Simulation summary

## Al1 Sc4 Zr1 (P4/mmm, No. 123)
DFT (PBEsol) results
bulk elastic modulus: 69 GPa

## Cu1 Mg1 Y1 Zn1 (F4̄3m, No. 216), constrained to the MgScCuZn lattice
vdW-DF3-opt1 results
D(E) averaged from about 0.2 eV below to about 0.2 eV above E_F: 0.463 states/eV per atom
average Fermi velocity: 5.299 10⁵ m/s

## ScSe (P-6m2)
r2SCAN meta-GGA results
bulk resistivity × MFP, basal plane: 9.580 10⁻¹⁶ Ω m²
ρλ along the c-axis: 13.37 10⁻¹⁶ Ω m²

## V4As2CN (P-3m1), on the lattice of V4Au2CN
r2SCAN+SOC results
D(E) averaged from about 0.2 eV below to about 0.2 eV above E_F: 1.014 states/eV per atom

## Hg2 S3 Se1 Si1 (P1, No. 1)
r2SCAN meta-GGA results
average volume per atom: 24 A^3/atom

## Pd5 Si1 Y1 (P4/mmm, No. 123)
HISS results
average volume per atom: 16 A^3/atom

## SiSe₂ (silicon(IV) selenide) (Ibam, No. 72), P = 6 GPa
r2SCAN+D3(BJ) results
calculated lowest direct band-gap energy E_dir: 2.024 eV

## Br2 I1 In1 Sn1 (C2/m, No. 12)
PET-MAD-S 1.6 (machine-learned potential) results
G_VRH: 4.50 GPa
Young's modulus (Voigt–Reuss–Hill average): 11.71 GPa
highest Γ-point phonon frequency of the simulation cell: 160.5 cm⁻¹
enthalpy of mixing ΔH_mix from the C2/m end members InSnI₃ and InSnBr₃: 2.906 meV atom⁻¹
VRH Poisson's ratio: 0.300
longitudinal wave velocity of the polycrystalline aggregate: 1.892 km/s